Calculated properties

According to harmonic transition-state theory on r2SCAN+rVV10//rev-vdW-DF2, the elementary step SiH3N(CH3)2* → N(CH3)2* + SiH3* on the Si-terminated tetragonal MoSi2(112) slab bearing 8.1 CO species per nm² (simulation cell of 1.24 nm² in the surface plane) (remark: the same calculation in rev-vdW-DF2 missed its lab check on clean surfaces' barriers; the surface itself rearranges; the layer rearranges into a lower form than its reference; the layer has a lower arrangement that the search missed; counts from the reactant's rearranged layer; the top may be too high, as its layer is in a higher form than the reactant's; may include a further rebuilding of the surface; may be too fast, as any rise to the separated fragments isn't counted) has a log10 of the forward rate constant in s⁻¹ (200 °C) of -14.3, a log10 of the forward rate constant in s⁻¹ (300 °C) of -10.0 and a log10 of the forward rate constant in s⁻¹ (400 °C) of -7.0. According to harmonic transition-state theory on rev-vdW-DF2, the reaction HI* → H* + I* on Ru(0001) precovered with 2.5 acac per nm² (1.59 nm² cell, acac: acetylacetonate) (remark: this method missed its lab check on clean surfaces' barriers; an adsorbed state may be short-lived; only a state on top of the layer, and a chemisorbed one may have been missed; the layer rearranges into a higher form than its reference, and a lower one may exist; a lower path, on which other bonds change too, may exist; the saddle is mainly another motion than the bond's breaking) has a log10 of the forward rate constant in s⁻¹ (200 °C) of 7.9, a log10 of the forward rate constant in s⁻¹ (300 °C) of 8.7 and a log10 of the forward rate constant in s⁻¹ (400 °C) of 9.3. At the harmonic transition-state theory on rev-vdW-DF2 level, H elimination from adsorbed cyclo[CH2CH2CH2CH2CH2] to adsorbed cyclo[CH2CH2CH2CH2CH] plus adsorbed H on the Al-terminated Ni2Al3(10-11) surface (remark: this method missed its lab check on barriers) shows a log10 of the forward rate constant in s⁻¹ (200 °C) of 2.9, a log10 of the forward rate constant in s⁻¹ (300 °C) of 4.4, a log10 of the forward rate constant in s⁻¹ (400 °C) of 5.5, a log10 of the backward rate constant in s⁻¹ (300 °C, per site at unit coverages) of 0.3 and a log10 of the reaction probability per collision from the gas (300 °C) of -7.6. According to harmonic transition-state theory on optB88-vdW//rev-vdW-DF2, SiCHCH2* → CH2CH* + Si* on η2-CuAl(001) (Al/Cu-terminated, axis convention b < c < a) (remark: the same calculation in rev-vdW-DF2 missed its lab check on barriers) has a log10 of the forward rate constant in s⁻¹ (200 °C) of 7.8, a log10 of the forward rate constant in s⁻¹ (300 °C) of 8.7, a log10 of the forward rate constant in s⁻¹ (400 °C) of 9.4 and a log10 of the backward rate constant in s⁻¹ (300 °C, per site at unit coverages) of 5.9. At the harmonic transition-state theory on optB88-vdW//rev-vdW-DF2 level, cyclo[C(CH3)(NCH3)N(CH3)SiH]* → SiHN(C(CH3)(NCH3))(CH3)* on Ni(111) (remark: the same calculation in rev-vdW-DF2 missed its lab check on barriers) shows a log10 of the forward rate constant in s⁻¹ (200 °C) of 9.7, a log10 of the forward rate constant in s⁻¹ (300 °C) of 10.2, a log10 of the forward rate constant in s⁻¹ (400 °C) of 10.5 and a log10 of the backward rate constant in s⁻¹ (300 °C) of 3.0. According to harmonic transition-state theory on RPBE//rev-vdW-DF2, the reaction HI* → H* + I* on Rh(111) precovered with 1.9 (MeCp) per nm² (simulation cell of 1.57 nm² in the surface plane) (remark: a bond is so stretched that an adsorbate may be little more than its pieces; includes a transfer of charge that depends on the cell, and is probably overstated; the saddle is mainly another motion than the bond's breaking) has a log10 of the forward rate constant in s⁻¹ (200 °C) of 11.2, a log10 of the forward rate constant in s⁻¹ (300 °C) of 11.5 and a log10 of the forward rate constant in s⁻¹ (400 °C) of 11.7. According to harmonic transition-state theory on rev-vdW-DF2, the reaction CHCHCHCHC* → CCHCHCHC* + H* on Si-terminated Mo5Si3(110) (remark: this method missed its lab check on barriers) has a log10 of the forward rate constant in s⁻¹ (200 °C) of 7.5, a log10 of the forward rate constant in s⁻¹ (300 °C) of 8.7, a log10 of the forward rate constant in s⁻¹ (400 °C) of 9.5 and a log10 of the backward rate constant in s⁻¹ (300 °C, per site at unit coverages) of 5.3. According to harmonic transition-state theory on optB88-vdW//rev-vdW-DF2, the reaction Mo((CH3)3CN)2Cl2* + Al* → Mo((CH3)3CN)2Cl* + AlCl* on Mo(110) precovered with 14.3 Al per nm² (1.75 nm² cell) (remark: the same calculation in rev-vdW-DF2 missed its lab check on clean surfaces' barriers; an adsorbed state may be short-lived; it may split as it lands; may be too fast, as any rise to the separated fragments isn't counted) has a log10 of the forward rate constant in s⁻¹ (200 °C, per site at unit coverages) of 9.2, a log10 of the forward rate constant in s⁻¹ (300 °C, per site at unit coverages) of 9.9 and a log10 of the forward rate constant in s⁻¹ (400 °C, per site at unit coverages) of 10.4. At the harmonic transition-state theory on rev-vdW-DF2 level, the reaction H2* → 2 H* on Al-terminated Al3Ta(110) precovered with 6.5 I per nm² (simulation cell of 1.4 nm² in the surface plane) (remark: this method missed its lab check on clean surfaces' barriers; the layer has a lower arrangement that the search missed; the layer rearranges into a higher form than its reference, and a lower one may exist; the saddle is mainly another motion than the bond's breaking) shows a log10 of the forward rate constant in s⁻¹ (200 °C) of 1.8, a log10 of the forward rate constant in s⁻¹ (300 °C) of 3.3, a log10 of the forward rate constant in s⁻¹ (400 °C) of 4.3 and a log10 of the reaction probability per collision from the gas (300 °C, if the layer doesn't block it) of -8.5. According to harmonic transition-state theory on rev-vdW-DF2, the reaction cyclo[CCHCHCHCH]* + O* → cyclo[CCCHCHCH]* + OH* on Ir(100) (remark: this method missed its lab check on barriers) has a log10 of the forward rate constant in s⁻¹ (200 °C, per site at unit coverages) of 2.9, a log10 of the forward rate constant in s⁻¹ (300 °C, per site at unit coverages) of 4.6, a log10 of the forward rate constant in s⁻¹ (400 °C, per site at unit coverages) of 5.8 and a log10 of the backward rate constant in s⁻¹ (300 °C, per site at unit coverages) of 3.8. At the harmonic transition-state theory on RPBE//rev-vdW-DF2 level, the reaction SiCl4* → SiCl3* + Cl* on Si-terminated Mo3Si(110) precovered with 8.9 Si per nm² (1.35 nm² cell) (remark: may be too fast, as any rise to the separated fragments isn't counted; the reactant is unbound in this method, so this means little) shows a log10 of the forward rate constant in s⁻¹ (200 °C) of -2.9, a log10 of the forward rate constant in s⁻¹ (300 °C) of -0.2 and a log10 of the forward rate constant in s⁻¹ (400 °C) of 1.6. At the harmonic transition-state theory on rev-vdW-DF2 level, AlBrI2* → AlBrI* + I* on the Al-terminated D0₂₃ ZrAl3(110) surface (remark: this method missed its lab check on barriers; the saddle is mainly another motion than the bond's breaking) shows a log10 of the forward rate constant in s⁻¹ (200 °C) of 12.1, a log10 of the forward rate constant in s⁻¹ (300 °C) of 12.1, a log10 of the forward rate constant in s⁻¹ (400 °C) of 12.1, a log10 of the backward rate constant in s⁻¹ (300 °C, per site at unit coverages) of 10.4 and a log10 of the reaction probability per collision from the gas (300 °C) of 0.0. At the harmonic transition-state theory on r2SCAN+rVV10//rev-vdW-DF2 level, the step CHCHCC* → C2H2* + C2* on the (131) surface of C54-TiSi2 (a < b < c) with Si/Ti termination (remark: the same calculation in rev-vdW-DF2 missed its lab check on barriers) shows a log10 of the forward rate constant in s⁻¹ (200 °C) of -4.8, a log10 of the forward rate constant in s⁻¹ (300 °C) of -1.6, a log10 of the forward rate constant in s⁻¹ (400 °C) of 0.7 and a log10 of the backward rate constant in s⁻¹ (300 °C, per site at unit coverages) of -2.8. At the harmonic transition-state theory on rev-vdW-DF2 level, CCCHCC(ads) → CCHCC(ads) + C(ads) on mixed-terminated (Al/Ru) RuAl(110) (remark: this method missed its lab check on barriers) shows a log10 of the forward rate constant in s⁻¹ (200 °C) of -3.7, a log10 of the forward rate constant in s⁻¹ (300 °C) of -0.7, a log10 of the forward rate constant in s⁻¹ (400 °C) of 1.4 and a log10 of the backward rate constant in s⁻¹ (300 °C, per site at unit coverages) of -4.1. According to harmonic transition-state theory on optB88-vdW//rev-vdW-DF2, Ta(CH3)3Cl2(ads) → Ta(CH2)(CH3)2Cl2(ads) + H(ads) on TaSi2(10-12) (Si termination, Si precoverage 11.8 nm⁻²) (simulation cell of 1.53 nm² in the surface plane) (remark: the same calculation in rev-vdW-DF2 missed its lab check on clean surfaces' barriers; the surface itself rearranges; only an estimate, as no saddle converged; may be too fast, as any rise to the separated fragments isn't counted) has a log10 of the forward rate constant in s⁻¹ (200 °C) of -3.3, a log10 of the forward rate constant in s⁻¹ (300 °C) of -0.7, a log10 of the forward rate constant in s⁻¹ (400 °C) of 1.1 and a log10 of the reaction probability per collision from the gas (300 °C) of -11.3. At the harmonic transition-state theory on RPBE//rev-vdW-DF2 level, the reaction Ni(iPr-dad)2* → Ni(iPr-dad)* + iPr-dad* on Al/Ni-terminated NiAl(110) precovered with 12.2 Al per nm² (1.64 nm² cell, iPr-dad: 1,4-diisopropyl-1,4-diazabutadiene) (remark: the barrier may be too high, as the path starts above the reactants' lowest state; no saddle was found on the path; may be too fast, as any rise to the separated fragments isn't counted; the reactant is unbound in this method, so this means little) shows a log10 of the forward rate constant in s⁻¹ (200 °C) of -5.5, a log10 of the forward rate constant in s⁻¹ (300 °C) of -2.1 and a log10 of the forward rate constant in s⁻¹ (400 °C) of 0.3. At the harmonic transition-state theory on rev-vdW-DF2 level, the reaction Ni(EtCp)* → Ni(cyclo[C(CHCH3)CHCHCHCH])* + H* on Ni/Si-terminated NiSi(010) (axes b < a < c) (remark: this method missed its lab check on barriers; the barrier may be too low, as DFT didn't follow the whole path) shows a log10 of the forward rate constant in s⁻¹ (200 °C) of 7.5, a log10 of the forward rate constant in s⁻¹ (300 °C) of 8.5 and a log10 of the forward rate constant in s⁻¹ (400 °C) of 9.2. At the harmonic transition-state theory on optB88-vdW//rev-vdW-DF2 level, Cl elimination from adsorbed SiH2Cl2 to adsorbed SiH2Cl on Si-terminated PtSi(011) (lattice axes b < a < c) carrying 15.8 preadsorbed Si/nm² (simulation cell of 1.58 nm² in the surface plane) (remark: the same calculation in rev-vdW-DF2 missed its lab check on clean surfaces' barriers; the search may have missed a lower arrangement of the layer) shows a log10 of the forward rate constant in s⁻¹ (200 °C) of 6.1, a log10 of the forward rate constant in s⁻¹ (300 °C) of 7.1, a log10 of the forward rate constant in s⁻¹ (400 °C) of 7.9 and a log10 of the reaction probability per collision from the gas (300 °C) of -4.4. According to harmonic transition-state theory on rev-vdW-DF2, Hf(NH3)Cl3* → HfCl3* + NH3* on Hf/N-terminated HfN(100) (remark: this method missed its lab check on barriers) has a log10 of the forward rate constant in s⁻¹ (200 °C) of 6.3, a log10 of the forward rate constant in s⁻¹ (300 °C) of 7.4, a log10 of the forward rate constant in s⁻¹ (400 °C) of 8.1 and a log10 of the backward rate constant in s⁻¹ (300 °C, per site at unit coverages) of 8.7. According to harmonic transition-state theory on RPBE//rev-vdW-DF2, the surface reaction SiHCl3(ads) → SiHCl2(ads) + Cl(ads) on Co/Si-terminated CoSi(100) initially covered with PF3 at 4.3 per nm² (simulation cell of 1.17 nm² in the surface plane) (remark: an adsorbed state may be short-lived; the saddle has no imaginary mode on a rigid slab; an earlier saddle may be higher; the reactant is unbound in this method, so this means little) has a log10 of the forward rate constant in s⁻¹ (200 °C) of -16.1, a log10 of the forward rate constant in s⁻¹ (300 °C) of -11.4 and a log10 of the forward rate constant in s⁻¹ (400 °C) of -8.0. According to harmonic transition-state theory on optB88-vdW//rev-vdW-DF2, the reaction SiH2I2* → SiHI2* + H* on Ni-terminated δ-Ni2Si(100) (axes b < a < c) precovered with 5.7 CO per nm² (simulation cell of 1.05 nm² in the surface plane) (remark: the same calculation in rev-vdW-DF2 missed its lab check on clean surfaces' barriers; the layer rearranges into a higher form than its reference, and a lower one may exist; it may split as it lands; no saddle was found on the path) has a log10 of the forward rate constant in s⁻¹ (200 °C) of 12.9, a log10 of the forward rate constant in s⁻¹ (300 °C) of 13.0 and a log10 of the forward rate constant in s⁻¹ (400 °C) of 13.1. According to harmonic transition-state theory on RPBE//rev-vdW-DF2, the reaction CH3* → CH2* + H* on Si-terminated CoSi2(111) precovered with 5.4 CH3 per nm² (1.12 nm² cell) (remark: the surface itself rearranges; the layer rearranges into a lower form than its reference; counts from the reactant's rearranged layer) has a log10 of the forward rate constant in s⁻¹ (200 °C) of 1.5, a log10 of the forward rate constant in s⁻¹ (300 °C) of 3.5 and a log10 of the forward rate constant in s⁻¹ (400 °C) of 4.9. At the harmonic transition-state theory on optB88-vdW//rev-vdW-DF2 level, the elementary step cyclo[C(CH3)(SiH2)CHCHCHCH]* → (MeCp)* + SiH2* on Si-terminated (021) ZrSi2 in the c < a < b axis convention (remark: the same calculation in rev-vdW-DF2 missed its lab check on barriers) shows a log10 of the forward rate constant in s⁻¹ (200 °C) of 5.8, a log10 of the forward rate constant in s⁻¹ (300 °C) of 7.2, a log10 of the forward rate constant in s⁻¹ (400 °C) of 8.2 and a log10 of the backward rate constant in s⁻¹ (300 °C, per site at unit coverages) of 2.5. At the harmonic transition-state theory on rev-vdW-DF2 level, the reaction SiH3CH3* → SiH2CH3* + H* on Si-terminated MnP-type RhSi(011) (axes b < a < c) precovered with 4.4 CH2CHCH2 per nm² (simulation cell of 1.58 nm² in the surface plane) (remark: this method missed its lab check on clean surfaces' barriers; the barrier may be too high, as the path starts above the reactants' lowest state; the saddle is mainly another motion than the bond's breaking) shows a log10 of the forward rate constant in s⁻¹ (200 °C) of 3.1, a log10 of the forward rate constant in s⁻¹ (300 °C) of 4.4, a log10 of the forward rate constant in s⁻¹ (400 °C) of 5.3, a log10 of the backward rate constant in s⁻¹ (300 °C, per site at unit coverages) of 2.4 and a log10 of the reaction probability per collision from the gas (300 °C, if the layer doesn't block it) of -8.1. At the harmonic transition-state theory on rev-vdW-DF2 level, the reaction SiH2Cl2* → SiHCl2* + H* on Si-terminated NiSi2(111) precovered with 1.7 PF3 per nm² (1.15 nm² cell) (remark: this method missed its lab check on clean surfaces' barriers; an adsorbed state may be short-lived) shows a log10 of the forward rate constant in s⁻¹ (200 °C) of 7.9, a log10 of the forward rate constant in s⁻¹ (300 °C) of 8.7, a log10 of the forward rate constant in s⁻¹ (400 °C) of 9.2 and a log10 of the backward rate constant in s⁻¹ (300 °C, per site at unit coverages) of 1.5. At the harmonic transition-state theory on optB88-vdW//rev-vdW-DF2 level, the reaction Al(acac)(CH3)* → Al(acac)* + CH3* on Pt(111) (acac: acetylacetonate) (remark: the same calculation in rev-vdW-DF2 missed its lab check on barriers) shows a log10 of the forward rate constant in s⁻¹ (200 °C) of 11.8, a log10 of the forward rate constant in s⁻¹ (300 °C) of 12.0, a log10 of the forward rate constant in s⁻¹ (400 °C) of 12.1 and a log10 of the backward rate constant in s⁻¹ (300 °C, per site at unit coverages) of 8.1.